Computed values

scalar-relativistic r²SCAN gives the Y–Nb pair (neutral atoms, isolated) (unrestricted formalism, lowest electronic state obtained) (remark: the basis may hold a barely bound electron too tightly) a total spin squared ⟨S²⟩ at an interatomic distance of 0.35 Å of 1.00.

scalar-relativistic r²SCAN predicts that the Zr–Cd pair (neutral atoms, isolated) (unrestricted formalism, lowest electronic state obtained) has a total spin squared ⟨S²⟩ at an interatomic distance of 0.3 Å of 0.00, a total spin squared ⟨S²⟩ at an interatomic distance of 0.35 Å of 6.01, a total spin squared ⟨S²⟩ at an interatomic distance of 0.4 Å of 0.00, a total spin squared ⟨S²⟩ at an interatomic distance of 0.45 Å of 2.08, a total spin squared ⟨S²⟩ at an interatomic distance of 0.5 Å of 12 and a total spin squared ⟨S²⟩ at an interatomic distance of 0.6 Å of 6.02.

scalar-relativistic r²SCAN predicts that the Zr–Sn pair (neutral atoms, isolated) (unrestricted formalism, lowest electronic state obtained) has a total spin squared ⟨S²⟩ at an interatomic distance of 0.3 Å of 6.01, a total spin squared ⟨S²⟩ at an interatomic distance of 0.35 Å of 6.01, a total spin squared ⟨S²⟩ at an interatomic distance of 0.4 Å of 2.01, a total spin squared ⟨S²⟩ at an interatomic distance of 0.45 Å of 1.25, a total spin squared ⟨S²⟩ at an interatomic distance of 0.5 Å of 12.02 and a total spin squared ⟨S²⟩ at an interatomic distance of 0.6 Å of 2.02.

scalar-relativistic r²SCAN gives an isolated pair of neutral In and Te atoms (lowest electronic state found, spin-unrestricted) a total spin squared ⟨S²⟩ at an interatomic distance of 2.4 Å of 0.76.

scalar-relativistic r²SCAN gives the Fe–As pair (neutral atoms, isolated) (unrestricted formalism, lowest electronic state obtained) a total spin squared ⟨S²⟩ at an interatomic distance of 1.2 Å of 0.75, a total spin squared ⟨S²⟩ at an interatomic distance of 1.3 Å of 0.77, a total spin squared ⟨S²⟩ at an interatomic distance of 1.4 Å of 0.79, a total spin squared ⟨S²⟩ at an interatomic distance of 1.5 Å of 0.82, a total spin squared ⟨S²⟩ at an interatomic distance of 1.6 Å of 0.91 and a total spin squared ⟨S²⟩ at an interatomic distance of 1.8 Å of 8.82.

scalar-relativistic r²SCAN gives the Co–As pair (neutral atoms, isolated) (unrestricted formalism, lowest electronic state obtained) a total spin squared ⟨S²⟩ at an interatomic distance of 1.2 Å of 2.01, a total spin squared ⟨S²⟩ at an interatomic distance of 1.3 Å of 0.00, a total spin squared ⟨S²⟩ at an interatomic distance of 1.4 Å of 0.00, a total spin squared ⟨S²⟩ at an interatomic distance of 1.5 Å of 0.00, a total spin squared ⟨S²⟩ at an interatomic distance of 1.6 Å of 2.10 and a total spin squared ⟨S²⟩ at an interatomic distance of 1.8 Å of 2.31.

scalar-relativistic r²SCAN gives the Si–Ge pair (neutral atoms, isolated) (unrestricted formalism, lowest electronic state obtained) a total spin squared ⟨S²⟩ at an interatomic distance of 0.5 Å of 0.00, a total spin squared ⟨S²⟩ at an interatomic distance of 0.6 Å of 0.00, a total spin squared ⟨S²⟩ at an interatomic distance of 0.7 Å of 0.00, a total spin squared ⟨S²⟩ at an interatomic distance of 0.8 Å of 0.00, a total spin squared ⟨S²⟩ at an interatomic distance of 0.9 Å of 0.00 and a total spin squared ⟨S²⟩ at an interatomic distance of 1 Å of 0.00.

scalar-relativistic r²SCAN predicts that an isolated pair of neutral Ti and Sr atoms (lowest electronic state found, spin-unrestricted) has a total spin squared ⟨S²⟩ at an interatomic distance of 1.2 Å of 6.01, a total spin squared ⟨S²⟩ at an interatomic distance of 1.3 Å of 6.01, a total spin squared ⟨S²⟩ at an interatomic distance of 1.4 Å of 6.01, a total spin squared ⟨S²⟩ at an interatomic distance of 1.5 Å of 6.02, a total spin squared ⟨S²⟩ at an interatomic distance of 1.6 Å of 6.03 and a total spin squared ⟨S²⟩ at an interatomic distance of 1.8 Å of 6.03.

scalar-relativistic r²SCAN gives the O–Tl pair (neutral atoms, isolated) (unrestricted formalism, lowest electronic state obtained) a total spin squared ⟨S²⟩ at an interatomic distance of 0.2 Å of 0.76, a total spin squared ⟨S²⟩ at an interatomic distance of 0.25 Å of 0.76, a total spin squared ⟨S²⟩ at an interatomic distance of 0.3 Å of 0.75, a total spin squared ⟨S²⟩ at an interatomic distance of 0.35 Å of 0.75, a total spin squared ⟨S²⟩ at an interatomic distance of 0.4 Å of 0.75 and a total spin squared ⟨S²⟩ at an interatomic distance of 0.45 Å of 0.76.

scalar-relativistic r²SCAN predicts that an isolated pair of neutral F and Na atoms (lowest electronic state found, spin-unrestricted) has a total spin squared ⟨S²⟩ at an interatomic distance of 1.4 Å of 0.00 and a total spin squared ⟨S²⟩ at an interatomic distance of 1.5 Å of 0.00.

scalar-relativistic r²SCAN predicts that an isolated pair of neutral F and Zr atoms (lowest electronic state found, spin-unrestricted) has a total spin squared ⟨S²⟩ at an interatomic distance of 0.45 Å of 0.76, a total spin squared ⟨S²⟩ at an interatomic distance of 0.5 Å of 0.76, a total spin squared ⟨S²⟩ at an interatomic distance of 0.6 Å of 0.77, a total spin squared ⟨S²⟩ at an interatomic distance of 0.7 Å of 3.75, a total spin squared ⟨S²⟩ at an interatomic distance of 0.8 Å of 3.75 and a total spin squared ⟨S²⟩ at an interatomic distance of 0.9 Å of 3.75.

scalar-relativistic r²SCAN predicts that an isolated pair of neutral Sn and Cs atoms (lowest electronic state found, spin-unrestricted) has a total spin squared ⟨S²⟩ at an interatomic distance of 0.35 Å of 3.75, a total spin squared ⟨S²⟩ at an interatomic distance of 0.4 Å of 1.45, a total spin squared ⟨S²⟩ at an interatomic distance of 0.45 Å of 0.75, a total spin squared ⟨S²⟩ at an interatomic distance of 0.5 Å of 0.75, a total spin squared ⟨S²⟩ at an interatomic distance of 0.6 Å of 3.77 and a total spin squared ⟨S²⟩ at an interatomic distance of 0.7 Å of 0.76.

scalar-relativistic r²SCAN predicts that an isolated pair of neutral Br and Mo atoms (lowest electronic state found, spin-unrestricted) has a total spin squared ⟨S²⟩ at an interatomic distance of 2.2 Å of 8.77.

scalar-relativistic r²SCAN gives the Te–Hf pair (neutral atoms, isolated) (unrestricted formalism, lowest electronic state obtained) a total spin squared ⟨S²⟩ at an interatomic distance of 1.5 Å of 2.47, a total spin squared ⟨S²⟩ at an interatomic distance of 1.6 Å of 2.01, a total spin squared ⟨S²⟩ at an interatomic distance of 1.8 Å of 0.74, a total spin squared ⟨S²⟩ at an interatomic distance of 2 Å of 0.66, a total spin squared ⟨S²⟩ at an interatomic distance of 2.2 Å of 0.66 and a total spin squared ⟨S²⟩ at an interatomic distance of 2.4 Å of 0.69.

scalar-relativistic r²SCAN predicts that an isolated pair of neutral Ar and Rh atoms (lowest electronic state found, spin-unrestricted) has a total spin squared ⟨S²⟩ at an interatomic distance of 1.2 Å of 0.75, a total spin squared ⟨S²⟩ at an interatomic distance of 1.3 Å of 0.76, a total spin squared ⟨S²⟩ at an interatomic distance of 1.4 Å of 0.76, a total spin squared ⟨S²⟩ at an interatomic distance of 1.5 Å of 0.76, a total spin squared ⟨S²⟩ at an interatomic distance of 1.6 Å of 0.76 and a total spin squared ⟨S²⟩ at an interatomic distance of 1.8 Å of 0.76.

scalar-relativistic r²SCAN predicts that the Te–W pair (neutral atoms, isolated) (unrestricted formalism, lowest electronic state obtained) has a total spin squared ⟨S²⟩ at an interatomic distance of 0.9 Å of 0.00, a total spin squared ⟨S²⟩ at an interatomic distance of 1 Å of 0.00, a total spin squared ⟨S²⟩ at an interatomic distance of 1.1 Å of 0.00, a total spin squared ⟨S²⟩ at an interatomic distance of 1.2 Å of 0.00, a total spin squared ⟨S²⟩ at an interatomic distance of 1.3 Å of 0.00 and a total spin squared ⟨S²⟩ at an interatomic distance of 1.4 Å of 2.01.